crystal	space group	method	lowest Γ-point phonon frequency excluding acoustic modes (imaginary reported as negative) [cm-1]
W2Rh3Zn	P4/mmm	PET-OMat-S (machine-learned potential)	79.35